Computed values

TiCoSi (P31m) by HISS → density of states within about 0.4 eV of the Fermi level 0.288 states/eV per atom
cubic LaMn7O12, neutral Mn vacancy (4-fold site), supercell size: 40 atoms, reference: pure elements by BEEF-vdW (remark: doubtful: it includes the strain energy of another functional's geometry) → formation energy 2.73 eV